First-principles data

| formula | case | functional | remark | interfacial separation (outermost film cations to first electrode plane) [Å] | buckling of the interfacial electrode plane [Å] | areal Bader charge density of the nearer half of the electrode [e/nm²] | mean Bader charge q_Bader of the film's outermost O [e] | maximum O–cation rumpling at the film's termination (positive for O outward) [Å] |
|---|---|---|---|---|---|---|---|---|
| ferroelectric Pca2_1 Hf0.5Zr0.5O2(111) film sandwiched between Ru(0001) electrodes under short-circuit conditions | 6 cation planes thick, ordered alloy, hcp Ru strained to fit the film, abrupt single-domain model, polarization counted from cubic fluorite, with Sn in place of all the outermost cations at its top interface, polarized toward the top interface, at the interface that the polarization points away from | r2SCAN+rVV10 | not checked against measurements | 2.89 | 0.15 | 1.37 | -1.24 | 0.98 |
| ferroelectric Pca2_1 ZrO2(001) film sandwiched between Mo(110) electrodes under short-circuit conditions | 8 cation planes thick, bcc Mo strained to fit the film, abrupt single-domain model, polarization counted from cubic fluorite, with 1/2 O added for each outermost cation at its top interface, polarized away from the top interface, at the interface that the polarization points away from | r2SCAN+rVV10 | not checked against measurements | 3.02 | 0.37 | 6.58 | -1.23 | 1.80 |